Calculated properties

r2SCAN gives a (2 0 1) slab of Bi8TiF6 in C2/m (remark: perhaps lowered by a distortion) a γ_surf of 0.13 J/m^2. r2SCAN predicts that a (1 0 -1) slab of Tb4Hf3O12 in P-1 has a γ_surf of 1.06 J/m^2. r²SCAN+rVV10 gives a (1 0 0) slab of Al3Ge10P3 in Pmm2 (remark: may be polar) a γ_surf of 1.28 J/m^2. r2SCAN gives a (0 1 0) slab of Zr2Si3 in Pmmn a γ_surf of 1.63 J/m^2. r2SCAN gives a (1 1 2) slab of LaPtAl3 in I4mm a γ_surf of 1.29 J/m^2. r2SCAN predicts that a (0001) slab of HgB4N4 in P-6m2 has a γ_surf of 0.06 J/m^2. r2SCAN gives a (1 0 3) slab of Fe3Co3Rh2 in P4/mmm a γ_surf of 2.44 J/m^2. r2SCAN gives a (10-11) slab of ScAlTeO6 in P321 a γ_surf of 1.52 J/m^2. r2SCAN gives the (111) surface of CsAgF2 in P4/mmm (remark: perhaps lowered by a distortion) a γ_surf of 0.28 J/m^2. r2SCAN gives a (10-11) slab of Sr2SnO4 in P-62m a γ_surf of 1.20 J/m^2. r2SCAN predicts that a (1 0 0) slab of CdSe in P4_2/mnm has a γ_surf of 0.24 J/m^2. PBEsol predicts that a (21-31) slab of α-Zn2SiO4 has a γ_surf of 0.96 J/m^2. r²SCAN+rVV10 gives a (1 1 0) slab of SnO in P2_13 a γ_surf of 0.59 J/m^2. r²SCAN+rVV10 gives a (0 1 0) slab of RbAgHgTe2 in Pnma a γ_surf of 0.36 J/m^2. r²SCAN+rVV10 predicts that a (12-32) slab of (SOF3)(BF4) in R3m has a γ_surf of 0.23 J/m^2. r²SCAN+rVV10 predicts that the (010) surface of Ag6Sn3Ge3Si4P12 in Cm has a γ_surf of 1.08 J/m^2.